Computed values

According to r²SCAN, cubic Ni₃Al₄ (#230) has a nickel 3d density of states at the Fermi energy per eV per nickel atom of 0.38 and an aluminum 3p density of states at the Fermi energy per eV per aluminum atom of 0.22.

At the r²SCAN level, cubic Y₄IrAl (#216) shows an yttrium 4d density of states at the Fermi energy per eV per yttrium atom of 0.69, an iridium 5d density of states at the Fermi energy per eV per iridium atom of 0.17 and an aluminum 3p density of states at the Fermi energy per eV per aluminum atom of 0.32.